Calculated properties

Formula & Case & Method & Remark & Core-level C 1s binding-energy shift (relative to C bonded to 3 H and C in gaseous EtCOOH) [eV] \\
\hline
amorphous SiO2 with 4.1 Si-CH3 per nm² & C atom (in C3H6O2; bonded to 3 H and C) of reacted EtCOOH (turned into C4H9O2 (with CH3 from the slab, on Si)), coverage 0.69 per nm² & HSE06 ΔSCF on r2SCAN+rVV10 geometries & not checked against measurements; one small patch, and a learned potential made the glass; other products may be lower & -1.13 \\